Calculated properties

ordered Y3Sc0.5In0.5N4 (#10) | optB88-vdW | mean atomic volume: 14.2 Å3/atom
ordered Mg0.2Zn0.8O (#166), [0001]–[11-20] shear strain: +1.12% | GGA-PBE | directionally averaged hole effective mass (harmonic mean): 1.114 m_e | strain energy Es: 0.227 meV atom⁻¹ | shear stress: 0.637 GPa
GaAlP2 (P3m1) | GGA-PBE | K0: 79 GPa
SnPbSSe (#160) | PET-OMAD-S (machine-learned potential) | polycrystalline shear modulus in the Voigt-Reuss-Hill approximation: 24.52 GPa | VRH-averaged elastic modulus E: 63.63 GPa | elastic stiffness c11: 85.10 GPa | elastic stiffness c12: 29.80 GPa | elastic stiffness c13: 43.75 GPa | elastic stiffness c33: 66.89 GPa
ordered Hf0.5Ti0.5N (#123) | GGA-PBEsol (remark: without LO-TO splitting) | highest-frequency Γ mode without LO–TO splitting: 579 cm^-1
ordered W0.25Mo0.75Se2 (#25) | GGA-PBE | computed minimum direct band gap: 1.094 eV
BaVO2S (Pmm2), +2.25% uniaxial strain along [010], other dimensions held | MACE-MPA-0 (machine-learned potential) (remark: doubtful: it relaxed to a cell whose proportions differ from the given one's by over 8%) | strain energy Es: 3.834 meV atom⁻¹ | stress along the uniaxial loading direction (positive for tension): 2.797 GPa
3R-molybdenum disulfide | HSE06@PBE | computed minimum direct band gap: 2.425 eV